Computed values

- HfS4Sn in P21/m: HSE12 calculated band gap 2.40 eV
- BZrN2Cl in I-4m2, (100) surface, 5.9 Å film: r²SCAN calculated band gap 2.11 eV
- Bi2CoTi4 in I4/mcm: PBEsol+DMFT calculated band gap 0.00 eV
- B4ReU(010) surface in Cmmm, 4.6 Å thick: N12 calculated band gap 0.00 eV
- Al2Co10Mo2NbTa in Imm2: HSE06 calculated band gap 0.00 eV
- Cs2F6Pt(11-20) surface in P-3m1, 12.4 Å thick: PBEsol calculated band gap 2.16 eV
- AuV(010) surface in P21/m, 5.5 Å thick: WC calculated band gap 0.00 eV
- Mg3SnZn2(110) surface in P4/mmm, 7.0 Å thick: BEEF-vdW calculated band gap 0.00 eV